Sc2Hf3Fe2 [C2/m] was studied in r²SCAN + spin-orbit coupling, where its orbital moment μ_L of Sc with magnetisation parallel to [102] equals -0.003 μ_B, its orbital moment μ_L of Fe with magnetisation parallel to [102] equals 0.017 μ_B and its orbital magnetic moment of iron with spins along the b axis equals 0.018 μ_B.

orthorhombic RhNi5Co6 [Cmmm, #65] was studied in r²SCAN + spin-orbit coupling, where its orbital contribution to the Rh magnetic moment with spins oriented along the c axis equals 0.054 μ_B and its orbital contribution to the Rh magnetic moment with spins oriented along the a axis equals 0.054 μ_B.

tetragonal Sn4MnSe5 [I4, #79] was studied in r²SCAN + spin-orbit coupling, where its orbital moment of Mn with magnetisation in the [1 −0.71 0.38] direction equals 0.013 μ_B and its orbital moment of Mn with magnetisation in the [0.70 1 0.05] direction equals 0.013 μ_B.

Within r²SCAN + spin-orbit coupling, tetragonal CrLi6Br8 [I4/mmm, #139] is found to have an orbital contribution to the Cr magnetic moment with spins oriented along the a axis of 0.004 μ_B.

Within r²SCAN + spin-orbit coupling, monoclinic CrPdSe4 [C2/m, #12] is found to have an orbital moment of Cr with magnetisation in the [1 0 0.90] direction of -0.007 μ_B and an orbital magnetic moment of chromium with spins along the b axis of -0.016 μ_B.

monoclinic Pd4MnSb [C2/m, #12] was studied in r²SCAN + spin-orbit coupling, where its orbital moment of Mn with magnetisation in the [0.97 0 1] direction equals 0.017 μ_B and its orbital magnetic moment of manganese with spins along the b axis equals 0.017 μ_B.

Within r²SCAN + spin-orbit coupling, rhombohedral Ni2MnLa [R-3m, #166] is found to have an orbital moment of Mn with magnetisation in the [−0.17 −0.33 1] direction of 0.018 μ_B, an orbital moment of Ni with magnetisation in the [−0.17 −0.33 1] direction of 0.005 μ_B and an orbital contribution to the Mn magnetic moment with spins oriented along the a axis of 0.005 μ_B.

VZn2 [Cmcm] was studied in r²SCAN + spin-orbit coupling, where its orbital moment of V with magnetisation in the [0.19 1 0] direction equals -0.021 μ_B.

Within r²SCAN + spin-orbit coupling, tetragonal Fe3Mn2Ge [I41/amd, #141] is found to have an orbital contribution to the Mn magnetic moment with spins oriented along the c axis of 0.015 μ_B, an orbital contribution to the Mn magnetic moment with spins oriented along the a axis of 0.014 μ_B and an orbital contribution to the Ge magnetic moment with spins oriented along the a axis of 0.000 μ_B.

orthorhombic Rh3Ni3Hf2 [Pmmm, #47] was studied in r²SCAN + spin-orbit coupling, where its orbital contribution to the Hf magnetic moment with spins oriented along the a axis equals -0.007 μ_B.

Within r²SCAN + spin-orbit coupling, Nb3Fe5Co3Al [P3m1] is found to have an orbital contribution to the Al magnetic moment with spins oriented along the c axis of -0.002 μ_B and an orbital contribution to the Al magnetic moment with spins oriented along the a axis of -0.004 μ_B.

Fe3Al [R-3m] was studied in r²SCAN + spin-orbit coupling, where its orbital contribution to the Fe magnetic moment with spins oriented along the c axis equals 0.056 μ_B, its orbital contribution to the Al magnetic moment with spins oriented along the c axis equals -0.003 μ_B, its orbital contribution to the Fe magnetic moment with spins oriented along the a axis equals 0.053 μ_B and its orbital contribution to the Al magnetic moment with spins oriented along the a axis equals -0.001 μ_B.

Within r²SCAN + spin-orbit coupling, hexagonal CrPdS2 [P63/mmc, #194] is found to have an orbital moment μ_L of Cr with magnetisation parallel to [120] of -0.012 μ_B and an orbital contribution to the Cr magnetic moment with spins oriented along the a axis of -0.008 μ_B.

orthorhombic ordered Hf1.5Zr0.5Co [Fmm2, #42] was studied in r²SCAN + spin-orbit coupling, where its orbital magnetic moment of cobalt with spins along the b axis equals 0.042 μ_B.

hexagonal Rh3Co3CaAs4 [P-6m2, #187] was studied in r²SCAN + spin-orbit coupling, where its orbital contribution to the Co magnetic moment with spins oriented along the c axis equals 0.041 μ_B and its orbital contribution to the Co magnetic moment with spins oriented along the a axis equals 0.043 μ_B.

Within r²SCAN + spin-orbit coupling, tetragonal Al2Rh4CrSc [P4/mmm, #123] is found to have an orbital contribution to the Cr magnetic moment with spins oriented along the c axis of 0.019 μ_B and an orbital contribution to the Cr magnetic moment with spins oriented along the a axis of 0.011 μ_B.